Computed values

formula & space group & theory & volume per atom [Å^3/atom] \\
\hline
FeBaON & Cmce, orthorhombic & r2SCAN & 16.2 \\